Computed values

1. SiCl4–graphene adsorption complex (freestanding sheet), coverage 0.77 per nm², intact: r²SCAN+rVV10 net QTAIM charge of the adsorbate 0.00 e, adsorbate-induced work function change 0.02 eV
2. Si-N hydrolysis reaction, assisted by H2PO4⁻, in aqueous etching of silicon nitride (modeled as a Si(OH)3-N(SiH3)2 cluster), 3 further explicit waters, etchant at 1 mol/L, associative path: ωB97M-V/SMD//B3LYP-D4 (remark: this method missed its lab check; ωB97M-V's Si-N barriers are far below those from measured etch rates) electronic part (gas phase) of the Gibbs activation barrier at 25 °C -40.4 kJ mol⁻¹, continuum solvation contribution to the Gibbs energy of activation at 25 °C 56.6 kJ mol⁻¹, ZPE correction to the activation free energy at 25 °C 7.8 kJ mol⁻¹, thermal enthalpy term in the activation free energy at 25 °C -2.1 kJ mol⁻¹, entropic contribution (−TΔS‡) to the Gibbs free energy of activation at 25 °C 60.3 kJ mol⁻¹
3. zinc-blende AlAs, Ti dopant on an Al site (Ti_Al), charge +1, no free-carrier scattering: r²SCAN + T-matrix and Boltzmann transport (remark: this method missed its lab check on dopants that give free carriers; the defect's scattering is probably a little low) critical defect density nc for a 10% loss of lattice thermal conductivity (LTC) at 300 K 5.6e+18 cm⁻³, critical defect density nc for a 50% loss of lattice thermal conductivity (LTC) at 300 K 7.4e+19 cm⁻³
4. alpha-Al2O3, Ru dopant on an Al site (Ru_Al), net spin 2 μB at charge -3 and 1 μB at charge -4, in a metastable form at charge -3: HSE (remark: one charge is never the lowest (negative U); an unsure charge correction; one vibration describes it poorly; such values missed their lab check) Huang–Rhys S of the final charge state -3 after a vertical transition at the geometry of charge state -4 68, effective phonon frequency ħΩ for charge state -3 in the -3/-4 configuration coordinate diagram 40 meV, effective phonon frequency ħΩ for charge state -4 in the -3/-4 configuration coordinate diagram 47 meV, FWHM at 0 K of the luminescence from hole capture by a centre of charge -4 0.56 eV
5. Si2=N• dangling bond near the Si3N4/polar GaN interfaces, 3.3 Å into the amorphous Si3N4 from interface 2, the N face, (000-1), of GaN against Si3N4, total charge 0, reaction: N• + H2 → N-H + H: HISS + transition-state theory with a kT/h prefactor (remark: one path at one site in one model; the released atom ends up bonded, not free; more than one step, with one saddle converged; not checked against measurements) order of magnitude, log10(k/s⁻¹), of the forward rate with zero-point vibrational energy correction at 125 °C 6.9, order of magnitude, log10(k/s⁻¹), of the forward rate with zero-point vibrational energy correction at 400 °C 9.6
6. the reactant complex of the gas-phase reaction MoCl5 + Si(CH3)(OSiH3)3 → Mo(CH3)Cl4 + SiCl(OSiH3)3, doublet; second reactant: a molecular model of a methyl; surface modeled: a low-k organosilicate: r²SCAN-D4//ωB97X-D3(BJ) (remark: not checked against measurements) enthalpy at 298 K with respect to the infinitely separated reactants -32.7 kJ mol⁻¹
7. polar orthorhombic HfO2 (space group 29) with cation-site Be at 3.12% and compensating O vacancies on 1.56% of the O sublattice, stress-free, one quasi-random Hf31BeO63 cell, uniform polarization reversal through the tetragonal structure: HSE06 on r²SCAN+rVV10 geometries (remark: not checked against measurements; the tetragonal structure is distorted) ferroelectric switching energy barrier 51.6 meV per formula unit
8. OH-terminated α-cristobalite SiO2(101), 4.9 single SiOH/nm², reaction O-SiMe3* + ZrCp(NMe2)3 → O-Zr(C5H5)(NMe2)2* + SiMe3(NMe2) (inhibitor's displacement; following O-H* + SiMe3(NMe2) → O-SiMe3* + HNMe2; the grafted Si is bonded to one O of the surface), 1.63 nm² cell: HSE06-D3(BJ)//r²SCAN+rVV10 (remark: not checked against measurements; a lower path may exist; includes a rearrangement after desorption) overall energy barrier including desorption (largest rise from any state to a later one) 2.30 eV
9. reaction RhCp(CO)2* → Rh(CO)2* + (Cp)* on Si-terminated MnP-type RhSi(011) (axes b < a < c): rev-vdW-DF2 (remark: this method puts whole depositions too far uphill) energy of reaction with all species adsorbed separately -0.95 eV
10. HfCl4 adsorbed on GaN(0001), with H on three in four of the top Ga atoms, coverage 0.95 per nm², intact: ωB97M-V//r²SCAN+rVV10 (remark: not checked against measurements; the slab has an unscreened polarization field; a bond of the surface opens) E_ads (negative for stable adsorption) -2.24 eV
11. single Nb atom on freestanding 1H-WS2 monolayer with one S vacancy in the top S layer: rev-vdW-DF2 on r²SCAN+rVV10 geometries (remark: the same calculation in r2SCAN+rVV10 missed its lab check) Eb at the lowest-energy site, relative to the free atom (positive = bound) 5.61 eV, energy at the top of the pass-through barrier, relative to the atom far from the sheet -1.26 eV, relative energy of the deepest site (zero: adatom on pristine sheet) -3.19 eV, energy difference between the penetration transition state and an adatom on the pristine sheet, positive if the transition state is higher 1.15 eV
12. perovskite-type SrTiO3 in which magnesium replaces 1 of the strontium atoms in 4 formula units, stress-free, space group Pm, pseudocubic axes a ≤ b ≤ c: DFT-LDA (remark: the same calculation in r2SCAN+rVV10 missed its lab check; the cell is polar, so this may be a frozen ferroelectric's response; omits the quantum motion that keeps real SrTiO3 non-polar) soft phonon frequency for polarization along a 104 1/cm, soft TO mode frequency for E ∥ b 100 1/cm, ω_soft (E ∥ c) 169 1/cm, a-axis soft-mode contribution normalized to the a-axis ionic dielectric constant 0.17, relative weight of the soft mode in the phonon part of the permittivity (E ∥ b) 0.27, fractional soft-mode contribution to ε_ion along c 0.11
13. stack of MoSe2, MoSe2 and WSe2 (bottom to top) in AbA CaC BcB stacking, sites lettered from the bottom, anions in capitals, strained to a common lattice: rev-vdW-DF2 with spin-orbit coupling (remark: not checked against measurements) theoretical E_gap 0.97 eV
14. unmodified molybdenum (110), ordered monolayer of the thiol C4H10S (R-SH → RS* + ½ H2, R = butyl), 3.58 molecules per nm², 1 per cell: rev-vdW-DF2 number of gauche defects in the chains 0 per cell, average number of bonds to the surface 3 per molecule, mean molecule–substrate sulfur–molybdenum bond distance 2.47 angstrom
15. a-InGaZnO4 at a low density of 5.53 g/cm³, O atom (bonded to 1 In, 1 Ga and 2 Zn; 2.44 Å from the defect) at an O vacancy holding two H (charge 0; as two H on metals; the missing O was bonded to 2 In, 1 Ga and 1 Zn; nearest metals Ga at 1.7 Å, Zn at 2.1 Å, In at 2.5 Å, In at 2.8 Å and Ga at 2.9 Å): r²SCAN (remark: such values missed their lab check; a learned potential made the glass) C_Q(¹⁷O) -3.19 MHz, quadrupolar asymmetry parameter ηQ 0.89
16. a Ge dangling bond (backed by two Si and one Ge) near the interface of SiO2 on relaxed Si0.25Ge0.75(001), 1.4 Å into the Si0.25Ge0.75 from interface 1, total charge +1, reaction: Ge-H + H in a bond of the channel → bare Ge + H2: r²SCAN + transition-state theory with a kT/h prefactor (remark: one path at one site in one model; the reactants have a lower arrangement; the same calculation in HSE06 missed its lab check) order of magnitude, log10(k/s⁻¹), of the forward rate with zero-point vibrational energy correction at 125 °C 4.3, order of magnitude, log10(k/s⁻¹), of the forward rate with zero-point vibrational energy correction at 400 °C 8.1
17. Si in #227, Bi_Si at a Lomer edge dislocation, Burgers vector 1/2⟨110⟩, line along ⟨110⟩, glide plane (001), core structure: 5/7 ring, one defect per 15.4 Å of line: HSE06 on r²SCAN geometries (remark: the same calculation in r2SCAN missed its lab check; the crystal between the cell's cores is strongly sheared) binding energy to the dislocation in charge state +1 (positive = attractive) 0.92 eV
18. Al2O3 on Al0.25Ga0.75N(0001), O atom (bonded to 3 Al at 1.76 to 1.86 Å; 2.5 Å from the defect's centre; 2.9 Å into the amorphous Al2O3 from the interface at the N face (000-1) of Al0.25Ga0.75N) at an O vacancy (charge +2; 1.1 Å into the amorphous Al2O3 from the interface at the N face (000-1) of Al0.25Ga0.75N) in a stack: HSE06 ΔSCF (remark: atoms' shifts narrowly missed their lab check; one small model of the interface; the glass has partly ordered; includes a wider rearrangement of the stack) ΔBE(O 1s) vs. the interior mean of defect-free amorphous Al2O3 1.19 eV
19. amorphous In-Ga-Zn-O (In:Ga:Zn = 1:1:2), O atom (of a hydroxyl; neighbours Zn at 1.89 Å (which has 4 O), Zn at 1.94 Å (4 O), In at 2.29 Å (6 O); H at 1.002 Å; 1.0 Å from the defect) at interstitial H (charge -1; as a hydroxyl; nearest metals Zn at 2.6 Å, Zn at 2.6 Å, Ga at 2.6 Å, Ga at 2.6 Å and In at 2.9 Å): r²SCAN ΔSCF (remark: a learned potential made the glass; metals trap two of the electrons, and in HSE06 such forms are almost never as stable as charge +1; includes a lasting rearrangement of the glass; without the cell's charged background, about 0.2 eV higher per unit of positive charge) ΔBE(O 1s) relative to the O mean in the defect-free film 1.17 eV
20. Pt(111) with 0.9 F/nm² on the terrace, etch step *PtF5 + *F → PtF6(g) (the Pt is an adatom, and takes F from the terrace), 1.07 nm² cell: RPBE//r²SCAN+rVV10 (remark: not checked against measurements; its electronic state is in doubt; other bonds change too; the open-shell product is less sure) reaction energy with the separated products as the final state 1.78 eV, energy of the desorbed gaseous product relative to its adsorbed state 1.62 eV, E_des (from the most stable adsorbed form found) 1.99 eV
21. SiH3CH3(ads) on Si-terminated TiSi2(111), C54 phase: r²SCAN+rVV10//rev-vdW-DF2 (remark: the same calculation in rev-vdW-DF2 missed its lab check on binding energies) harmonic Gibbs free energy of adsorption at 10 Pa and 200 °C 0.68 eV, harmonic Gibbs free energy of adsorption at 10 Pa and 300 °C 0.90 eV, harmonic Gibbs free energy of adsorption at 10 Pa and 400 °C 1.13 eV
22. SiBrN(CH3)2* → N(CH3)2* + SiBr* on Si-terminated tetragonal WSi2(112): RPBE//rev-vdW-DF2 (remark: not checked against measurements) energy of reaction with all species adsorbed separately -0.34 eV
23. pair of bare W(110) and, as its reference, amorphous HfO2 with 6.7 OH/nm², initial uptake of MoO2Cl2 after the inhibitor butanal (100 Pa; a full layer wherever it stays), precursor at 10 Pa: transition-state theory on rev-vdW-DF2//r²SCAN+rVV10 (no better than guessing on published processes) (remark: this method missed its lab check on sticking probabilities; first steps on ideal surfaces, not a film's selectivity; one patch of a glass that a learned potential made; the limits are for a further step that takes 1 s or no time; this approach missed its lab check on selectivity; uptake on HfO2 is rough; uptake on W(110) may be too high) lower limit of the common logarithm of the W(110)-to-HfO2 uptake-rate ratio at 250 °C -2.4, lower limit of the common logarithm of the W(110)-to-HfO2 uptake-rate ratio at 400 °C -5.8, lower limit of the common logarithm of the W(110)-to-HfO2 uptake-rate ratio at 550 °C -7.7, upper bound for the uptake rate on W(110) relative to that on HfO2, as log10, at 250 °C 0.0, upper bound for the uptake rate on W(110) relative to that on HfO2, as log10, at 400 °C 0.1, upper bound for the uptake rate on W(110) relative to that on HfO2, as log10, at 550 °C 0.4
24. LaRu2P2 in #139, r2SCAN structure: LAK product of bulk resistivity and electron mean free path for current along a, with constant mean free path 18.0 ×10⁻¹⁶ Ω m², product of bulk resistivity and electron mean free path for current along c, with constant mean free path 9.53 ×10⁻¹⁶ Ω m², resistivity × mean free path (constant MFP, based on direction-averaged conductivity) 13.9 ×10⁻¹⁶ Ω m²
25. amorphous HfO2 with 6.7 OH per nm², reaction ZrCp(NMe2)3 → Zr(C5H5)(NMe2)2* + NMe2* (ZrCp(NMe2)3 = (cyclopentadienyl)tris(dimethylamido)zirconium), 1.19 nm² cell: r²SCAN+rVV10 (remark: this method missed its lab check on barriers; a lower path may exist; includes a rearrangement of the surface; one patch of a glass that a learned potential made; the saddle may be that of another motion) activation energy from the adsorbed state 1.47 eV
26. gas-phase dissociation ZrCl3(NSi2H6)⁻ → ZrCl2(NSi2H6)⁻ (rearranged) + Cl: ωB97M-V//ωB97X-D3(BJ) (remark: not checked against measurements) fragmentation energy at 0 K 5.07 eV
27. As-doped Si (Fd-3m, 3.9×10²⁰ cm⁻³, 0.781 at.% substitutional As), periodic array of neutral dopants, at the undoped r2SCAN lattice, no spin-orbit coupling: TASK on r²SCAN geometries (remark: the same calculation in HSE06 missed its lab check) theoretical Eg(charged) − Eg(neutral) for the undoped host with as many extra electrons in jellium -0.009 eV, optical effective mass of the undoped host with the same number of electrons added in a jellium background 0.317 m0, unscreened plasma frequency of the undoped host with the same number of electrons in a jellium background 1.30 eV
28. amorphous In-Ga-Zn-O (In:Ga:Zn = 3:1:1), O atom (neighbours Zn at 1.94 Å (which has 4 O), In at 2.01 Å (5 O), In at 2.10 Å (6 O), Zn at 2.19 Å (4 O); 2.2 Å from the defect) at an O vacancy (charge +2; the missing O was bonded to 2 In, 1 Ga and 1 Zn; nearest metals Zn at 2.1 Å, In at 2.4 Å, Ga at 2.5 Å, In at 2.7 Å and Zn at 3.3 Å): r²SCAN with a full core hole (remark: such values missed their lab check; a learned potential made the glass; includes a lasting rearrangement of the glass) E_onset(with defect) − E_onset(without defect) for the same atom's O K-edge absorption 0.20 eV, shift of the intensity-weighted mean energy of the O K-edge absorption vs. the same atom with the defect absent -0.02 eV
29. wurtzite AlN(0001) thin-film capacitor with its top and bottom Pt(111) electrodes shorted together, 16 cation planes thick, fcc Pt strained to fit the film, abrupt single-domain model: r²SCAN+rVV10 (remark: not checked against measurements) average out-of-plane polar cation–anion displacement in the bulk 0.59 angstrom
30. a-HfO2/a-SiO2 stack, Hf atom (bonded to 6 O at 1.92 to 2.58 Å; 2.2 Å from the defect's centre; 4.7 Å into the amorphous HfO2 from the interface) at an O vacancy (charge +2; 5.5 Å into the amorphous HfO2 from the interface) in a stack: HSE06 ΔSCF (remark: atoms' shifts narrowly missed their lab check; one small model of the interface; the frozen core made Hf's shifts 21% too large in test molecules) ΔBE(Hf 4f) vs. the interior mean of defect-free amorphous HfO2 0.24 eV
31. an isolated pair of neutral Lu and Tl atoms, lowest electronic state found, spin-unrestricted: scalar-relativistic ωB97M-V (remark: unlike r2SCAN's) number of spin-up minus spin-down electrons with the atoms 1.5 Å apart 2
32. ordered Mg0.5Zn0.5Ag in #225, (110) top surface, current in that plane and perpendicular to [1-10], single crystal with fully diffuse surfaces: r²SCAN + a Boltzmann size-effect model (remark: not checked against measurements; its bulk resistivity comes from a calculation that missed its lab check) ρ(295 K) of a square wire, w = h = 5 nm 20.6 micro-ohm cm, ρ(295 K) of a square wire, w = h = 10 nm 12.8 micro-ohm cm, ρ(295 K) of a square wire, w = h = 20 nm 8.73 micro-ohm cm